First-principles data

rev-vdW-DF2 predicts that the elementary step CH3CH2CHC* + * → CH3CHCHC* + H* on Ru(10-15) has a r(C···H) of the scissile bond in the transition structure of 1.47 angstrom, a transition-state imaginary-mode wavenumber with immobile slab atoms, sign dropped of 779 cm-1, a net adsorbate charge at the transition state from Bader analysis of -0.69 e and a zero-point vibrational energy correction to the forward reaction barrier of -0.13 eV.